LiBa₂Ag₄Al₅ [Amm2] by r2SCAN -> nearest neighbours (Ag–Al) 2.64 Å, nearest neighbours (Li–Al) 2.73 Å, nearest neighbours (Ba–Ag) 3.44 Å, nearest neighbours (Ba–Al) 3.52 Å
Y₃Co₇B₂ [R3̄m] by r2SCAN -> nearest neighbours (Co–B) 2.04 Å, nearest neighbours (Co–Co) 2.50 Å, nearest neighbours (Y–Co) 2.93 Å
SbPoCl [P3m1] by r²SCAN+rVV10 -> nearest neighbours (Sb–Cl) 3.00 Å, nearest neighbours (Sb–Po) 3.02 Å
Pt5CuZn6 [P2/m] by r2SCAN -> nearest neighbours (Pt–Zn) 2.61 Å, nearest neighbours (Cu–Zn) 2.65 Å
copper bismuth oxide [I4/mmm] by r²SCAN+U -> nearest neighbours (Cu–O) 1.97 Å, nearest neighbours (Bi–O) 2.34 Å
LiMn₃Ti₂O₁₀ [P1] by r²SCAN+U -> nearest neighbours (Ti–O) 1.80 Å, nearest neighbours (Mn–O) 1.82 Å, nearest neighbours (Li–O) 1.98 Å
CsTlAg₂I₄ [I222] by r²SCAN+rVV10 -> nearest neighbours (Ag–I) 2.65 Å, nearest neighbours (Tl–I) 3.47 Å, nearest neighbours (Cs–I) 3.73 Å
Tl2Fe(SeO3)2 [C2/m] by r²SCAN+U+rVV10 -> nearest neighbours (Se–O) 1.68 Å, nearest neighbours (Fe–O) 2.15 Å, nearest neighbours (Tl–O) 2.60 Å
VRuP [P-62m] by r2SCAN -> nearest neighbours (Ru–P) 2.32 Å, nearest neighbours (V–P) 2.51 Å
La₃Ni₄Sn₄ [Immm] by r2SCAN -> nearest neighbours (Ni–Sn) 2.50 Å, nearest neighbours (La–Ni) 3.28 Å
ordered YCu₂Sn₀.₅Ge₁.₅ [P4̄m2] by r2SCAN -> nearest neighbours (Cu–Ge) 2.34 Å, nearest neighbours (Cu–Sn) 2.58 Å, nearest neighbours (Y–Ge) 3.08 Å
RbPbMn2Cl8 [P-3] by r²SCAN+U+rVV10 -> nearest neighbours (Mn–Cl) 2.28 Å, nearest neighbours (Pb–Cl) 2.74 Å, nearest neighbours (Rb–Cl) 3.69 Å
Ce3Os [Pnma] by r2SCAN -> nearest neighbours (Ce–Os) 2.56 Å
Cr₅Si₃B [P6₃/mcm] by r2SCAN -> nearest neighbours (Cr–B) 2.09 Å, nearest neighbours (Cr–Cr) 2.36 Å, nearest neighbours (Cr–Si) 2.43 Å
ScHf₃Zr₄N₈ [R3̄m] by r2SCAN -> nearest neighbours (Hf–N) 2.24 Å, nearest neighbours (Sc–N) 2.25 Å, nearest neighbours (Zr–N) 2.30 Å
ScPd2In4 [P4/mmm] by r2SCAN -> nearest neighbours (Pd–In) 2.76 Å, nearest neighbours (Sc–In) 2.96 Å
Zr₂S₃ [P3̄1c] by r2SCAN -> nearest neighbours (Zr–S) 2.59 Å
Cs₂Cu₂PuO₆ [R3̄m] by r2SCAN -> nearest neighbours (Cu–O) 1.84 Å, nearest neighbours (Pu–O) 2.04 Å, nearest neighbours (Cs–O) 3.18 Å
K₃La(AsO₄)₂ [P2₁] by r2SCAN -> nearest neighbours (As–O) 1.67 Å, nearest neighbours (La–O) 2.38 Å, nearest neighbours (K–O) 2.63 Å
ZrTi₄Se₈ [R3̄m] by r2SCAN -> nearest neighbours (Ti–Se) 2.56 Å, nearest neighbours (Zr–Se) 2.66 Å
gold triiodide [P1̄] by r²SCAN+rVV10 -> nearest neighbours (Au–I) 2.63 Å
SrMnSi [P4/nmm] by r2SCAN -> nearest neighbours (Mn–Si) 2.61 Å, nearest neighbours (Sr–Si) 3.24 Å
BaNb(PO₄)₂ [C2/m] by r2SCAN -> nearest neighbours (P–O) 1.51 Å, nearest neighbours (Nb–O) 1.96 Å, nearest neighbours (Ba–O) 2.80 Å
Y₄ZnInO [Cmcm] by r2SCAN -> nearest neighbours (Y–O) 2.31 Å, nearest neighbours (Y–Zn) 2.98 Å, nearest neighbours (Y–In) 3.06 Å
C₁₂H₄Cl₄O₂ [P1̄] by r²SCAN+rVV10 -> nearest neighbours (C–H) 1.08 Å, nearest neighbours (C–O) 1.22 Å, nearest neighbours (C–C) 1.35 Å, nearest neighbours (C–Cl) 1.71 Å
AgScGeS₃ [Pnma] by r2SCAN -> nearest neighbours (Ge–S) 2.35 Å, nearest neighbours (Ag–S) 2.45 Å, nearest neighbours (Sc–S) 2.54 Å
K₂SrTh₂Mo₆O₂₄ [P1̄] by r2SCAN -> nearest neighbours (Mo–O) 1.72 Å, nearest neighbours (Th–O) 2.27 Å, nearest neighbours (Sr–O) 2.49 Å, nearest neighbours (K–O) 2.61 Å
Zr₆InBi₂ [P6̄2m] by r2SCAN -> nearest neighbours (Zr–In) 2.82 Å, nearest neighbours (Zr–Bi) 2.98 Å
Ca₂LaNiPt₈ [R3̄m] by r2SCAN -> nearest neighbours (Ni–Pt) 2.57 Å, nearest neighbours (Pt–Pt) 2.70 Å, nearest neighbours (Ca–Pt) 3.05 Å, nearest neighbours (La–Pt) 3.12 Å
C2H4CdN8O2 [P-1] by r²SCAN+rVV10 -> nearest neighbours (O–H) 0.98 Å, nearest neighbours (N–N) 1.31 Å, nearest neighbours (C–N) 1.33 Å, nearest neighbours (Cd–N) 2.26 Å
Cr₂P₃ [C2/m] by r2SCAN -> nearest neighbours (P–P) 2.20 Å, nearest neighbours (Cr–P) 2.31 Å
TiPt₃Zn₂ [P4/mmm] by r2SCAN -> nearest neighbours (Pt–Zn) 2.65 Å, nearest neighbours (Ti–Pt) 2.74 Å